DFT results

MoPtCu (space group P6̄m2) by HSE06 hybrid DFT => mean density of states in a window of roughly ±0.2 eV centred on E_F 0.308 states/eV per atom, mean carrier speed at the Fermi energy 5.862 10⁵ m/s, polycrystalline shear modulus in the Voigt-Reuss-Hill approximation 106.1 GPa, aggregate Young's modulus Y (VRH) 279.6 GPa, elastic stiffness c11 432.5 GPa, elastic stiffness c12 207.2 GPa
WTi₂Al (space group P4₂/mmc), constrained to the WMo₂Al lattice by r²SCAN-L => mean density of states in a window of roughly ±0.2 eV centred on E_F 1.380 states/eV per atom
HfAu₅Al₄ (space group P4/mmm) by DFT-LDA => mean density of states in a window of roughly ±0.2 eV centred on E_F 0.401 states/eV per atom
SrLaCo₂N₂ (space group P4̄m2), constrained to the SrLaRh₂N₂ lattice by DFT-LDA => mean density of states in a window of roughly ±0.2 eV centred on E_F 0.736 states/eV per atom, spin polarization near the Fermi level -12.68 %, maximum local spin moment 0.143 μB
HfVInN (space group P3̄m1) by mBEEF => mean density of states in a window of roughly ±0.2 eV centred on E_F 0.445 states/eV per atom
Co₂NiSi₆ (space group P3̄m1) by AM05 => mean density of states in a window of roughly ±0.2 eV centred on E_F 0.221 states/eV per atom
Mg₂Ga (space group P6₃/mmc) by HSE06 hybrid DFT => mean density of states in a window of roughly ±0.2 eV centred on E_F 0.348 states/eV per atom
ScRhCuMg (space group F-43m) by OFR2 => mean density of states in a window of roughly ±0.2 eV centred on E_F 0.622 states/eV per atom, mean carrier speed at the Fermi energy 4.940 10⁵ m/s
Ti₄TaPd₃ (space group P4/mmm) by HSE06 hybrid DFT => mean density of states in a window of roughly ±0.2 eV centred on E_F 0.783 states/eV per atom
Nb₃RuN₄ (space group P3̄m1) by GGA-PBEsol => mean density of states in a window of roughly ±0.2 eV centred on E_F 0.540 states/eV per atom, polycrystalline shear modulus in the Voigt-Reuss-Hill approximation 165.6 GPa, aggregate Young's modulus Y (VRH) 426.4 GPa, elastic stiffness c11 487.3 GPa, elastic stiffness c12 261.6 GPa, elastic stiffness c13 195.6 GPa
MoGeO₂ (space group R3̄m), -2% axial strain in the [112̄0] direction by WC (remark: doubtful) => mean density of states in a window of roughly ±0.2 eV centred on E_F 0.338 states/eV per atom
In4SSe (space group C2/m), +1% biaxial strain in the (001) plane by HSE06 hybrid DFT => mean density of states in a window of roughly ±0.2 eV centred on E_F 0.254 states/eV per atom, ΔE vs. the undeformed cell 0.519 meV per atom, average in-plane stress (tensile positive) 0.309 GPa